## CrTiWO₆ [P4₂nm]
r2SCAN+U results
net magnetic moment μ: 0.4 μB/atom

## K₃NaNp₂O₉ [P3̄m1]
r2SCAN+SOC results
energy separation of the spin-split valence bands: 0.00 meV
α (VB spin splitting): 0.00 eV Å
spin splitting ΔCB: 0.00 meV
conduction-band spin-splitting constant α: 0.00 eV Å

## ZrRhIrIn [F4̄3m]
r2SCAN results
Zr 4d orbital occupancy per atom: 2.9
EF-referenced center of mass of the occupied Zr 4d partial DOS: -3.41 eV
Rh 4d orbital occupancy per atom: 8.4
EF-referenced center of mass of the occupied Rh 4d partial DOS: -2.92 eV
Ir 5d orbital occupancy per atom: 8.0
EF-referenced center of mass of the occupied Ir 5d partial DOS: -3.19 eV

## Au₈Ge₃Bi₃ [C2/m]
r2SCAN results
Bi 6s orbital occupancy per atom: 1.9
EF-referenced center of mass of the occupied Bi 6s partial DOS: -11.06 eV
Bi 6p orbital occupancy per atom: 3.1
EF-referenced center of mass of the occupied Bi 6p partial DOS: -3.32 eV

## LaInBr₄ [R3̄m]
r2SCAN+rVV10 results
me* in the ab plane: 36 m_e

## Cs₃Bi₂Br₆Cl₃ [P3̄m1]
r2SCAN+rVV10 results
shortest Bi–Br distance: 2.73 Å
shortest Bi–Cl distance: 2.84 Å
shortest Cs–Cl distance: 3.89 Å

## Hf₂ZrNi₂Pd₂Sb₄ [Pm]
r2SCAN results
elastic constant C11: 145 GPa
elastic constant C12: 88.0 GPa
elastic constant C13: 79.2 GPa
elastic constant C22: 155 GPa
elastic constant C23: 102 GPa
elastic constant C33: 210 GPa

## Ca₂Pd₃Ga₉ [C2/c]
r2SCAN results
orbital-resolved DOS at EF for Ca 3d (eV⁻¹ per Ca atom): 0.18
orbital-resolved DOS at EF for Pd 4d (eV⁻¹ per Pd atom): 0.083
orbital-resolved DOS at EF for Ga 4s (eV⁻¹ per Ga atom): 0.031
orbital-resolved DOS at EF for Ga 4p (eV⁻¹ per Ga atom): 0.13

## K₃NaRu₂O₈ [C2/c], 99Ru Mössbauer spectrum
r2SCAN results
Ru isomer shift δ (vs. Ru metal): 0.45 mm/s
quadrupolar coupling constant at the Ru nucleus: 0.17 mm/s
electric field gradient Vzz at Ru: 2.26 ×10²¹ V/m²
EFG asymmetry parameter η at the Ru site: 0.86

## WFe₄Al₅ [P4/mmm]
r2SCAN results
interband part of Im ε(ω) at a photon energy of 0.5 eV: 58
interband part of Im ε(ω) at a photon energy of 0.75 eV: 64
interband part of Im ε(ω) at a photon energy of 1 eV: 42
interband part of Im ε(ω) at a photon energy of 1.25 eV: 38
interband part of Im ε(ω) at a photon energy of 1.5 eV: 29
interband part of Im ε(ω) at a photon energy of 2 eV: 21

## HfRhPdIn [F4̄3m]
r2SCAN results
calculated band gap Eg: 0.0 eV

## LaYAg₂Bi₄ [P4mm]
r2SCAN+rVV10 results
EFG asymmetry parameter η at the Ag site: 0.55